Computed values

[SCAN] hexagonal InVP₂Br₂ in P-6m2, +0.5% equibiaxial strain in (0001): density of electronic states g(E) within roughly 0.2 eV on either side of the Fermi level = 0.539 states/eV per atom
[PBEsol] monoclinic SnGe₇S₂Se₆ in Pm: electron effective mass m* = 0.23 m_0
[WC] copper: bulk modulus B_0 = 163 GPa [measured: bulk modulus = 139 GPa (extrapolated to 0 K)]
[PBEsol] cubic NiPt in Pm-3m, at p = 1.5 GPa: V/N = 13 A^3/atom
[SevenNet-0 (machine-learned potential)] tetragonal NbRuCoAl in P4mm, -1.6% equibiaxial strain in (001) (remark: doubtful: it relaxed to a cell whose proportions differ from the given one's by over 8%; without LO-TO splitting): maximum zone-center phonon frequency (no LO-TO splitting) = 317 1/cm
[LDA] CsPbFBr2 in P4/mmm, -0.75% uniaxial strain along [110]: average transverse strain = 0.305 %
[PBE] orthorhombic Ta₃AlC₄ in Cmmm: lowest zone-centre optic mode frequency (negative when imaginary) = 79.39 1/cm
[TPSS] tetragonal Cd₂MgMoO₆ in I4/m, using the Sr₂MgMoO₆ cell parameters: calculated lowest direct band-gap energy E_dir = 1.526 eV
[SevenNet-0 (machine-learned potential)] tetragonal La₂TiScO₆ in P4/mmm: lowest zone-centre optic mode frequency (negative when imaginary) = -131.5 1/cm
[rigid-ion Morse (force field)] Li2GeO3 in Cmc21, -0.5% biaxial strain in the (010) plane: lowest zone-centre optic mode frequency (negative when imaginary) = 130.7 1/cm
[r2SCAN] orthorhombic LiBiTeO₆ in Imma, (001) biaxial strain, ε_∥ = +1.5%, ε_⊥ = 0: average nearest-neighbor distance = 2.021 Å, minimum first-shell coordination distance d_min of O = 1.918 Å, longest center-to-vertex distance in the O coordination polyhedron = 2.109 Å
[GLLB-SC] MgCd2Se3 in Cmc21: calculated lowest direct band-gap energy E_dir = 2.461 eV
[MACE-MPA-0 (machine-learned potential)] cubic CoTiF₆ in Fm-3m, -3% equibiaxial strain in (001) (remark: not the ground state): V/N = 15 A^3/atom
[GFN1-xTB (tight binding)] hexagonal ordered W₀.₇₅Mo₀.₂₅S₂ in P-6m2, uniaxial strain ∥ [1-100]: +1%, transverse dimensions constant: strain-induced change in total energy = 1.000 meV/atom, stress along the uniaxial loading direction (positive for tension) = 1.848 GPa
[PBE] tetragonal Ba₂ScTaO₆ in P4/mmm, -3.6% equibiaxial strain in (001): lattice parameter a = 3.982 Å, cell parameter along the c axis = 8.614 Å, density ρ = 7.252 g cm⁻³, average nearest-neighbor distance = 2.153 Å, minimum first-shell coordination distance d_min of Sc = 1.991 Å, longest center-to-vertex distance in the Sc coordination polyhedron = 2.314 Å
[PBEsol] rhombohedral IrAgCd₄Al₂ in R3m, at p = 10 GPa: volumetric strain = -10.14 %
[PBE+D3(BJ)] cubic La₃AlC in Pm-3m, +1.5% equibiaxial strain in (001): density of electronic states g(E) within roughly 0.2 eV on either side of the Fermi level = 0.721 states/eV per atom, strain-induced change in total energy = 4.523 meV/atom, average in-plane normal stress (+ tensile, − compressive) = 1.758 GPa
[PBEsol] hafnium tritelluride, 2D sheet (remark: without LO-TO splitting): maximum zone-center phonon frequency (no LO-TO splitting) = 196 1/cm
[SCAN] TaNbN2 in Imm2, +3% uniaxial strain along [001], other dimensions held (remark: doubtful): density of electronic states g(E) within roughly 0.2 eV on either side of the Fermi level = 0.045 states/eV per atom
[PBEsol] HfZr2CrF12 in R-3m: E_f = -3.2 eV per atom
[PET-OMat-S (machine-learned potential)] rhombohedral Na₄HgAs₂ in R-3m: V/N = 29 A^3/atom
[PBEsol] InSbO4 in P3121: electron effective mass m* = 0.32 m_0
[LDA] rhombohedral rhenium hexachloride in R-3: density of electronic states g(E) within roughly 0.2 eV on either side of the Fermi level = 0.742 states/eV per atom, highest spin magnetic moment among all atomic sites = 0.000 μ_B
[LDA] hexagonal titanium aluminide in P-6m2: lowest zone-centre optic mode frequency (negative when imaginary) = 187.4 1/cm